Computed values

## anatase TiO2:C (1 C_Ti per 16 f.u.), P1, fully optimized at zero pressure
r²SCAN+rVV10 results
remark: not checked against measurements
C-site ECoN: 3
Δr_max(C) from the ideal site: 1.14 Å
Δr_max(O) from the ideal site: 0.44 Å